a mean-field microkinetic model on r²SCAN+rVV10//rev-vdW-DF2 (worse than guessing on published processes) gives thermal Ir ALD on Ir(111) (Ir(hfac)(CO)2/purge/H2/purge) (doses: 10 Pa for 2 s then 100 Pa for 10 s, with 5 s purges, hfac: hexafluoroacetylacetonate) (remark: this model missed its lab check; the model has no sink for the precursor's carbon, so any that stays limits growth; no sign that the precursor is stable) a highest temperature of the ALD window (scanned from 50 to 400 °C) of 400 °C.
a mean-field microkinetic model on rev-vdW-DF2 (worse than guessing on published processes) predicts that thermal ALD of Ni on Ni(111) from Ni(EtCp)2, then O2, then NH3 (doses: 10 Pa for 2 s then 100 Pa for 10 s then 100 Pa for 10 s, with 5 s purges) (remark: this model missed its lab check; may miss an oxide, with no Hubbard U; the model has no sink for the precursor's carbon, so any that stays limits growth; no sign that the precursor is stable; saturation is unsure, as dense layers rebuild the surface; the precursor may go on decomposing, so the real window may end far lower; the film may be impure) has a highest temperature of the ALD window (scanned from 50 to 400 °C) of 400 °C.
a mean-field microkinetic model on RPBE//rev-vdW-DF2 (worse than guessing on published processes) gives thermal ALD of Ru on Ru(10-15) from Ru(EtCp)(dmpd), then O2, then H2 (doses: 10 Pa for 2 s then 100 Pa for 10 s then 100 Pa for 10 s, with 5 s purges, dmpd: 2,4-dimethylpentadienyl) (remark: this model missed its lab check; every site acts as a step edge in the model; the precursor already loosens a ligand as it lands; the model has no sink for the precursor's carbon, so any that stays limits growth; no sign that the precursor is stable; near this end, etching may be this functional's error) a highest temperature of the ALD window (scanned from 50 to 400 °C) of 225 °C.